- beta-Sn in #141: PBEsol density of states within about 0.2 eV of the Fermi energy 0.467 states/eV per atom, mean magnitude of the group velocity on the Fermi surface 12.85 10⁵ m/s
- PdNi2Pt4Fe in #6: LDA density of states within about 0.2 eV of the Fermi energy 1.246 states/eV per atom, electron spin polarization in an energy window around EF -47.83 %, maximum local spin moment 2.979 μ_B
- Sn2Rh in #140, (110) in-plane biaxial strain of +2%: MGGAC density of states within about 0.2 eV of the Fermi energy 0.396 states/eV per atom
- HfCuGe in P63/mmc: LDA density of states within about 0.2 eV of the Fermi energy 0.322 states/eV per atom
- MnTa5 in #65, (001) in-plane biaxial strain of -4.5%: PBEsol density of states within about 0.2 eV of the Fermi energy 0.988 states/eV per atom, E(ε) − E(0) 70.65 meV/atom, mean in-plane normal stress in the tension-positive convention -15.92 GPa
- Pd3AgNb6 in #38: optB88-vdW density of states within about 0.2 eV of the Fermi energy 0.769 states/eV per atom
- MoNiMn2O6 in #146: EV93 (remark: doubtful) density of states within about 0.2 eV of the Fermi energy 0.532 states/eV per atom, electron spin polarization in an energy window around EF -29.47 %, maximum local spin moment 3.759 μ_B
- PdPt2Se6 in #162, +0.75% [11-20]/[1-100] shear strain: rVV10 density of states within about 0.2 eV of the Fermi energy 0.283 states/eV per atom, E(ε) − E(0) 0.179 meV/atom, shear stress 0.354 GPa
- GaCr2C MAX phase: LAK density of states within about 0.2 eV of the Fermi energy 0.603 states/eV per atom
- TiNbSi4 in F222: PBEsol density of states within about 0.2 eV of the Fermi energy 0.259 states/eV per atom
- Zn2Pt3V in #123: LDA density of states within about 0.2 eV of the Fermi energy 0.523 states/eV per atom
- Hf3Mn2Pd in P4/mmm: r²SCAN density of states within about 0.2 eV of the Fermi energy 0.384 states/eV per atom
- CuNiRhRu in #35: r2SCAN-L density of states within about 0.2 eV of the Fermi energy 1.415 states/eV per atom, mean magnitude of the group velocity on the Fermi surface 2.668 10⁵ m/s
- GaIn3N3Sb in #156: rev-vdW-DF2 density of states within about 0.2 eV of the Fermi energy 0.232 states/eV per atom
- TiGe2 in I4/mmm, on the lattice of WGe2: WC density of states within about 0.2 eV of the Fermi energy 0.868 states/eV per atom, mean magnitude of the group velocity on the Fermi surface 4.366 10⁵ m/s
- Al3Zn7 in #12: r2SCAN+SOC density of states within about 0.2 eV of the Fermi energy 0.286 states/eV per atom
- CrIr2Zn in P4/mmm: LDA density of states within about 0.2 eV of the Fermi energy 0.676 states/eV per atom, mean magnitude of the group velocity on the Fermi surface 4.904 10⁵ m/s
- HfAu5 in Cmmm, on the lattice of HfRh5: r2SCAN+rVV10 density of states within about 0.2 eV of the Fermi energy 0.434 states/eV per atom
- Ta3Ti4Nb2 in #164, keeping the Nb2Ti4Mo3 lattice: PBEsol density of states within about 0.2 eV of the Fermi energy 1.620 states/eV per atom
- ordered HgS0.5Se0.5 in #59, keeping the Cd2SSe lattice: PBEsol (remark: doubtful) density of states within about 0.2 eV of the Fermi energy 0.455 states/eV per atom
- ZnPt2Ge2 in #164: r²SCAN density of states within about 0.2 eV of the Fermi energy 0.392 states/eV per atom, elastic stiffness c11 84.97 GPa, elastic stiffness c12 209.5 GPa, elastic stiffness c13 124.3 GPa, elastic stiffness c33 178.2 GPa, elastic stiffness c44 11.81 GPa
- Zr5Si2C3 in #166: HSE06 density of states within about 0.2 eV of the Fermi energy 0.247 states/eV per atom
- InSn2Te4 in #10: HISS density of states within about 0.2 eV of the Fermi energy 0.287 states/eV per atom
- B2 TiNi in #221, under 16 GPa pressure: WC density of states within about 0.2 eV of the Fermi energy 1.268 states/eV per atom, mean magnitude of the group velocity on the Fermi surface 3.722 10⁵ m/s